## adsorbate-free Ru(0001), surface Ru atom (bonded to 9 Ru, and to C of the adsorbate; level with the adsorbate-free surface's top heavy atom; one of 9 alike) beside the adsorbed product of the step AlMe2* → AlMe* + Me* (earlier: AlMe3 monomer dissociates at its bond to Me), adsorption density 0.99 nm⁻²
r2SCAN ΔSCF on r2SCAN+rVV10 geometries results
remark: its lab check passed, but had no case like this; one Me had left the Al atom beforehand, which the equation doesn't show; the product may have lower forms
E$_{B}$(Ru 3d5/2) (E$_{F}$ = 0, calibrated to one experimental line): 279.80 eV
Ru 3d5/2 binding energy shift relative to the substrate peak: -0.20 eV
initial-state part of BE(Ru 3d5/2) − BE(substrate Ru 3d5/2): -0.15 eV
screening component of the substrate-referenced ruthenium 3d5/2 binding-energy shift: -0.05 eV

## bare RuAl(110), surface Ru atom (bonded to 6 Al and 4 Ru, and to Pt of the adsorbate; level with the adsorbate-free surface's top heavy atom) beside intact adsorbed Pt(MeCp)Me3, coverage 1.00 per nm²
RPBE ΔSCF on r2SCAN+rVV10 geometries results
remark: its lab check passed, but had no case like this; partly dissociated, with a bond stretched by over 18%; its calibration, in a metal, may not carry over; at best metastable, as a reacted form is lower
E$_{B}$(Ru 3d5/2) (E$_{F}$ = 0, calibrated to one experimental line): 278.79 eV